DFT results

gaseous Zn(acac)2(NH2Me), acac: acetylacetonato; PBE0-D3(BJ); dipole moment 2.46 D; HOMO level -6.17 eV; calculated energy difference between the LUMO and the HOMO 5.42 eV; E_ZPE 767.4 kJ/mol; S° at T = 298 K 660 J/(mol K); harmonic wavenumber of the strongest infrared band 1658 1/cm